{"formula": "CH2C(C)CH adsorbed on Al-terminated RuAl(100)", "xc": "RPBE//rev-vdW-DF2", "remark": "the same calculation in rev-vdW-DF2 missed its lab check", "formation energy relative to CH₄(g) and H₂(g) [eV]": 7.01}
{"formula": "the intrinsic stacking fault on (111) in a random fcc Ag0.917Cu0.083 alloy", "case": "without segregation", "xc": "r2SCAN", "remark": "this method missed its lab check", "stacking fault energy (SFE) [mJ/m²]": 18.0}
{"formula": "α-quartz GeO2", "sg": "P3121", "case": "B on Ge's site, charge +1, spin 1, about C1 symmetry, nucleus: B with 4 O at 1.38 to 1.56 Å, part of the defect, 1.56 Å from the atom with the most spin", "xc": "PBEsol on HSE06 geometries", "remark": "a lower, rearranged state exists", "isotropic hyperfine parameter a for ¹¹B [MHz]": -14.6, "b(¹¹B) (A∥ = a + 2b) [MHz]": 0.51, "e²qQ/h for ¹¹B [MHz]": -1.02, "Voronoi atomic spin population ρ [electrons]": -0.023}
{"formula": "tetragonal (P42/nmc) ZrO₂:Ni with Ni at a cation-site fraction of 3.12% and compensating V_O at an O-site fraction of 1.56%", "case": "fully relaxed, single Zr₃₁NiO₆₃ SQS", "xc": "HSE06 on r2SCAN+rVV10 geometries", "remark": "not checked against measurements", "highest occupied energy level vs. that of the polar Pca2_1 polymorph, aligned on the anions [eV]": -0.09, "conduction band minimum relative to that of the polar Pca21 phase (aligned at the anions) [eV]": 0.41}
{"formula": "TiCl4 adsorbed on W(110), with half a layer of O in threefold hollows (2×1)", "case": "coverage 0.88 per nm², intact", "xc": "r2SCAN+rVV10", "remark": "partly dissociated, with a bond stretched by over 18%; at best metastable, as a reacted form is lower in r2SCAN+rVV10", "closest bonding distance of adsorbate Cl to surface W [Å]": 2.61, "closest bonding distance of adsorbate Ti to surface O [Å]": 2.06, "maximum change in Ti–Cl bond length upon adsorption [Å]": 0.494}
{"formula": "AlFI₂* → AlFI* + I* step on the Al-terminated γ-TiAl(110) slab", "xc": "optB88-vdW//rev-vdW-DF2", "remark": "the same calculation in rev-vdW-DF2 missed its lab check", "forward activation barrier from the adsorbed reactant [eV]": 0.16, "apparent activation barrier, referenced to the gas-phase reactant [eV]": -2.19}
{"formula": "amorphous In-Ga-Zn-O (In:Ga:Zn = 3:2:1)", "xc": "HISS", "remark": "a learned potential made the glass; larger cells give narrower gaps", "theoretical electronic band gap, tail states included [eV]": 3.34}
{"formula": "germanium", "case": "Se_{Ge} center, net charge: +1, unpaired electrons: 1, free-carrier scattering omitted", "xc": "r2SCAN + T-matrix and Boltzmann transport", "remark": "this method missed its lab check on dopants that give free carriers; leaves out scattering by the defect's spin or reorientation; sensitive to a small gap between the defect's levels", "lattice thermal conductivity at 300 K for a defect concentration of 1 × 10¹⁷ cm⁻³ [W/(m·K)]": 60.3, "phonon thermal conductivity at 300 K and a defect density of 1 × 10¹⁸ cm⁻³ [W/(m·K)]": 59.7, "phonon contribution to the thermal conductivity at 300 K with 1 × 10¹⁹ defects per cm³ [W/(m·K)]": 55.0, "lattice thermal conductivity at 300 K for a defect concentration of 1 × 10²⁰ cm⁻³ [W/(m·K)]": 36.7, "kL (300 K, defect conc. 1e21 cm⁻³) [W/(m·K)]": 14.2}
{"formula": "bare tetragonal SrTiO3(001), TiO2-ended", "case": "etch step *Ti + *OH + HBr(g) → *Ti-Br + H2O(g) (HBr turning OH into H2O, with its Br going to Ti; once the site has reacted with 1 HBr), 1.21 nm² cell", "xc": "rev-vdW-DF2//r2SCAN+rVV10", "remark": "not checked against measurements; the reference surface relaxed to a lower form", "reaction energy at infinite separation of both reactants and products [eV]": -0.22, "reaction energy with products still adsorbed, relative to the separated reactants [eV]": -0.95, "energy change on desorption of the gaseous product [eV]": 0.73}
{"formula": "bare (0001) surface of α-Al₂O₃", "case": "band of the C-H stretch of CH3 bonded to N (the 3rd highest in wavenumber of 3 such; 2 modes per cell) at the reacting site after the step SiMe3(NMe2) → SiMe3* + NMe2*, cell area 1.4 nm²", "xc": "PBEsol", "remark": "not checked against measurements; the product may have lower forms; rough, from few k-points", "in-plane infrared intensity Ix + Iy per cell [km/mol]": 470}
{"formula": "zirconium nitride", "sg": "Fm3̄m, #225", "case": "slip by 1/2[11̄0] on the (110) plane", "xc": "r2SCAN", "magnitude of the slip displacement vector [Å]": 3.243}
{"formula": "Ni_6 cluster on an h-BN monolayer", "case": "lowest-energy structure lying parallel to the surface", "xc": "r2SCAN+rVV10", "remark": "the flat form isn't level", "closest Ni···Ni contact within the cluster [Å]": 2.20, "d_min to surface N [Å]": 2.07, "Q_Bader of the cluster [e]": 0.17, "Hirshfeld-partitioned net spin moment on the supported cluster [Bohr magnetons]": 6.1, "cluster adhesion energy referenced to the unrelaxed gas-phase cluster in its supported shape (positive means bound) [eV]": 2.13}
{"formula": "Co(NO) adsorbed on Co/Si-terminated CoSi(100) precovered with 15.4 Si per nm²", "case": "1.17 nm² cell", "xc": "rev-vdW-DF2", "remark": "the surface itself rearranges", "shortest interfacial Co–Si bond, adsorbate Co to surface Si [Å]": 2.07, "shortest interfacial N–Si bond, adsorbate N to surface Si [Å]": 1.79, "shortest interfacial O–Si bond, adsorbate O to surface Si [Å]": 1.70, "intra-adsorbate Co–N bond length [Å]": 1.85, "intra-adsorbate N–O bond length [Å]": 1.45}
{"formula": "fluorinated (1̄11) face of monoclinic-phase HfO₂ carrying 18.3 fluorine atoms per square nanometer", "case": "surface Hf atom (bonded to 3 O and 4 F; 2.2 Å below the surface's top heavy atom; one of 3 alike)", "xc": "r2SCAN ΔSCF on r2SCAN+rVV10 geometries", "remark": "its lab check passed, but had no case like this; the surface is metastable, as it has a lower form; less sure for a transition metal in a compound", "Hf 4f7/2 binding energy shift relative to the substrate peak [eV]": 0.93, "Hf 4f7/2 BE shift from the substrate line (initial-state part only) [eV]": 0.59, "screening component of the substrate-referenced hafnium 4f7/2 binding-energy shift [eV]": 0.34}
{"formula": "the gas-phase dissociative ionization e⁻ + SiCl → Si + Cl⁺ + 2 e⁻", "xc": "r2SCAN-D4//ωB97X-D3(BJ)", "remark": "not checked against measurements", "thermodynamic threshold energy at 0 K [eV]": 17.47}
{"formula": "CHC* → CH* + C* on the Si-terminated C49-TiSi₂(021) surface (a < c < b)", "xc": "harmonic transition-state theory on r2SCAN+rVV10//rev-vdW-DF2", "remark": "the same calculation in rev-vdW-DF2 missed its lab check on barriers", "base-10 logarithm of the forward reaction rate constant in s⁻¹ at 200 °C": 5.7, "base-10 logarithm of the forward reaction rate constant in s⁻¹ at 300 °C": 7.0, "base-10 logarithm of the forward reaction rate constant in s⁻¹ at 400 °C": 7.9, "log10 of the reverse rate constant in s⁻¹ at 300 °C, per site at unit coverages": -1.4}
{"formula": "wurtzite AlN with Mg on 25% of the cation sites and Ta on 12.5% of the cation sites", "case": "(0001) film at -2% biaxial strain, one quasi-random Al30Mg12Ta6N48 cell", "xc": "r2SCAN+rVV10", "remark": "not checked against measurements", "open-circuit longitudinal sound velocity along the c axis [km/s]": 8.34}
{"formula": "silicon", "case": "Pt_{Si} center, charge -1, spin 1/2, about C1 symmetry, nucleus: Si with 4 Si at 2.35 to 2.36 Å, 3.73 Å from the atom with the most spin", "xc": "r2SCAN on HSE06 geometries", "remark": "not the lowest state that a search found; the ground state is unsure; the isotropic part lacks core polarization", "²⁹Si Fermi contact term [MHz]": -34.4, "anisotropic ²⁹Si hyperfine constant b (A∥ = a + 2b) [MHz]": -3.48}
{"formula": "Ca-doped antipolar orthorhombic Pbca Hf₀.₅Zr₀.₅O₂ with 3.12% Ca on the cation sites and 1.56% charge-compensating O vacancies on the O sites", "case": "fully relaxed, single Zr₁₆Hf₁₅CaO₆₃ SQS", "xc": "r2SCAN+rVV10", "mean net Bader charge of Ca [e]": 1.58, "mean net Bader charge of Hf [e]": 2.73, "mean net Bader charge of Zr [e]": 2.69, "mean net Bader charge of O [e]": -1.36}
{"formula": "neutral Ti atom interacting with a neutral Ga atom in vacuum", "case": "lowest state found, classical two-body scattering using the repulsive portion of V(R), COM collision energy", "xc": "scalar-relativistic CCSD(T)", "remark": "not checked against measurements", "diffusion cross-section Q⁽¹⁾ at E = 100 eV [Å²]": 3.64, "diffusion cross-section Q⁽¹⁾ at E = 300 eV [Å²]": 2.14, "diffusion cross-section Q⁽¹⁾ at E = 1000 eV [Å²]": 1.08, "diffusion cross-section Q⁽¹⁾ at E = 3000 eV [Å²]": 0.555}
{"formula": "ScF3(100) at its fivefold site", "case": "reaction Sc* + 3 F* + 2 HNMe2(g) → Sc vacancy + ScF(NMe2)2(g) + 2 HF(g) at a top Sc atom (originally bonded to 5 F), 1.62 nm² cell", "xc": "RPBE//r2SCAN+rVV10", "remark": "r2SCAN+rVV10 missed its lab check on which materials etch; the vacancy's form may be peculiar to r2SCAN+rVV10", "energy of the overall reaction per atom removed [eV]": 7.29}
{"formula": "unsupported w-GaN(112̄0) film (P6_3mc, 10 cation layers)", "case": "H₂O coverage of 3 per 29 Å² on each side", "xc": "one-shot HSE06 on r2SCAN+rVV10 orbitals and geometries", "remark": "not checked against measurements; some molecules are loosely bound and turn easily; sensitive to the arrangement of H", "ionization potential change ΔI compared with the bare slab (bulk valence band top to vacuum level, both faces averaged) [eV]": -0.25}
{"formula": "InGaZnO₄ (R3m) containing 1.4×10²¹ cm⁻³ of Ge_In defects (11.1% of In sites)", "case": "crystalline, Ga and Zn in distinct layers, ordered neutral dopants, lattice constants fixed at pristine r2SCAN values, SOC neglected", "xc": "LAK on r2SCAN geometries", "remark": "the same calculation in HSE06 missed its lab check", "theoretical Δ(EC − EV) of the pristine host with the same density n of jellium-compensated electrons [eV]": 0.017, "optical band gap widening (undoped host, same electron concentration, jellium background) [eV]": 1.343, "conductivity effective mass of the undoped host with an equal electron concentration in jellium [m_e]": 0.465, "unscreened plasma frequency of the undoped host with the same number of electrons in a jellium background [eV]": 2.01}
{"formula": "bare Ru(0001)", "case": "RuO4 adsorbed on a full inhibitor layer of iodoethane (bound by EtI → C2H4* + I* + ½ H2; 2.5 per nm²), less one molecule per cell,, 1.57 nm² cell", "xc": "transition-state theory on optB88-vdW//r2SCAN+rVV10", "remark": "not checked against measurements; with estimated vibrations", "Arrhenius parameter Ea of molecular desorption at 250 °C [eV]": 4.19, "log10(k_des/s⁻¹) for molecular desorption at 150 °C": -32.2, "log10(k_des/s⁻¹) for molecular desorption at 250 °C": -22.6, "log10(k_des/s⁻¹) for molecular desorption at 350 °C": -16.2}